DFT results

| compound | system | observed | method | remark | result |
|---|---|---|---|---|---|
| Li on InGaAs2(110) | - | - | r²SCAN with HSE06 band edges | this method failed a lab check: a barrier's change between two contacts on one III–V crystal; this method failed a lab check: a barrier's change between two nitrides or other such compounds on Si or Ge | φ_Bn -0.77 eV; φ_Bp 1.29 eV |
| Fm-3m TiC(100) on P43212 SiO2(001) | - | - | r²SCAN+rVV10 with HSE06 band edges | this method failed a lab check: a barrier's change between two metals on one substrate | φ_Bn 4.21 eV; φ_Bp 3.38 eV |
| Lu₅Si₃ deposited on Si(111), with Zr segregated at the interface | - | - | r²SCAN with HSE06 band edges | this method failed its lab check | φ_Bn 0.28 eV; φ_Bp 0.84 eV |
| ScZn deposited on ZnO(10-10) | - | - | r²SCAN with HSE06 band edges | this method failed its lab check | φ_Bn -0.50 eV; φ_Bp 3.00 eV |
| InAs(110) contacted by WSi₂(101) | - | - | r²SCAN+rVV10 with HSE06 band edges | this method failed a lab check: a barrier's change between two metals on one substrate | φ_Bn -0.72 eV; φ_Bp 1.01 eV |
| amorphous Al0.5B0.5O0.91N0.39 on 4H-SiC | - | - | r²SCAN with hybrid band edges | a learned potential made the glass; this method failed a lab check: barrier for electrons | E_c(insulator) - E_c(semiconductor) 1.382 eV |
| BaS(100) contacted by PdSb₂(100) | - | - | r²SCAN+rVV10 with HSE06 band edges | this method failed a lab check: a barrier's change between two metals on one substrate | φ_Bn 0.77 eV; φ_Bp 2.30 eV |
| rhombohedral BaTiO₃(11-20) contacted by FeCo(110) | - | - | r²SCAN+rVV10 with HSE06 band edges | this method failed a lab check: a barrier's change between two metals on one substrate | φ_Bn 0.24 eV; φ_Bp 3.42 eV |
| a-Hf₀.₈Ba₀.₂O₁.₈/GaN gate stack | - | - | r²SCAN with hybrid band edges | a learned potential made the glass; this method failed a lab check: barrier for electrons | E_c(insulator) - E_c(semiconductor) 1.946 eV |
| Fe deposited on InP(100) | - | Fe on InP: Schottky barrier for electrons = 0.55 eV ((110) face, 300 K, n-type, chemically etched surface, I-V) | r²SCAN with HSE06 band edges | this method failed a lab check: a barrier's change between two contacts on one III–V crystal; this method failed a lab check: a barrier's change between two nitrides or other such compounds on Si or Ge | φ_Bn 0.30 eV; φ_Bp 1.04 eV |
| CaSe(100) contacted by ScPd₃(100) | - | - | r²SCAN+rVV10 with HSE06 band edges | this method failed a lab check: a barrier's change between two metals on one substrate | φ_Bn 1.08 eV; φ_Bp 1.76 eV |
| Pm-3m Cu3Au(110) on P-4m2 HgCdTe2(112) [zincblende (110)] | - | - | r²SCAN+rVV10 with HSE06 band edges | this method failed a lab check: a barrier's change between two metals on one substrate | φ_Bn -0.26 eV; φ_Bp 0.69 eV |
| Ba₂TiO₄(10-1) contacted by RuAl(110) | - | - | r²SCAN+rVV10 with HSE06 band edges | this method failed a lab check: a barrier's change between two metals on one substrate | φ_Bn 2.31 eV; φ_Bp 3.45 eV |
| the interface of NiSi2(110) on Si(110) | - | - | HSE06 | an idealized interface; the same calculation in r2SCAN failed its lab check | electron Schottky barrier height 0.46 eV; Schottky barrier height for holes 0.69 eV |
| Te_Si at the NiSi(001)/Si(001) interface | at a coverage of 1.12 × 10¹⁴ atoms cm⁻² | - | HSE06 | a nearly equal site gives another shift; an idealized interface; the same calculation in r2SCAN failed its lab check | electron Schottky barrier height 0.71 eV; Schottky barrier height for holes 0.44 eV |
| SrP(10-10) contacted by NbAs(101) | - | - | r²SCAN+rVV10 with HSE06 band edges | this method failed a lab check: a barrier's change between two metals on one substrate | φ_Bn 0.20 eV; φ_Bp 0.94 eV |